DFT results

tetragonal BaMgBiH (space group No. 129) by MACE-MPA-0 (machine-learned potential) => energy of formation -0.64 eV per atom
Au2Sn3 (space group P63/mmc) by LAK (remark: doubtful) => density of states within about 0.4 eV of the Fermi level 0.359 states/eV per atom
RuCo3Si8 (space group Fmmm) by HSE06 => density of states within about 0.4 eV of the Fermi level 0.321 states/eV per atom
triclinic LaNiCu₁₁ (space group No. 2), neutral point defect V_Cu (next to 8 Cu and 2 Ni), 26 atoms per supercell by r2SCAN => density of states within about 0.4 eV of the Fermi level 0.382 states/eV per atom
rhombohedral Ba₂NF (space group No. 166), (10-10)-oriented surface, slab thickness = 8.0 Å by LDA (remark: doubtful: it includes the strain energy of another functional's geometry) => surface energy 1.05 J/m²
monoclinic ordered In₀.₂₅Ga₀.₇₅As₀.₂₅Sb₀.₇₅ (space group No. 6), point defect Te_Sb (site 2 of 3), 1-in-12 replacement by LDA (remark: doubtful: it includes the strain energy of another functional's geometry) => substitution energy -0.06 eV
RhGa4 (space group P-421c) by optB88-vdW => theoretical band gap 0.00 eV
PdAu (space group Pmma), (100) surface, 4.7 Å film by optB88-vdW => work function 5.70 eV
orthorhombic PdAu₅In₂ (space group No. 55), point defect Zn_In, 25% Zn-doped by SCAN+rVV10 => density of states within about 0.4 eV of the Fermi level 0.338 states/eV per atom
rhombohedral VMo₂C₂ (space group No. 166), (11-20)-oriented surface, slab thickness = 10.3 Å by mBEEF => density of states within about 0.2 eV of the Fermi level 0.673 states/eV per atom
monoclinic AgCu₂O₄ (space group No. 15), point defect F_O, 1-in-16 replacement by r2SCAN => density of states within about 0.4 eV of the Fermi level 0.407 states/eV per atom
tetragonal Mn₂CoNi₅ (space group No. 123), neutral point defect V_Mn (next to 4 Co and 8 Ni), 32 atoms per supercell by r2SCAN => mean outward shift of the defect site's first shell of neighbours -0.059 Å, largest shift of a host atom 0.122 Å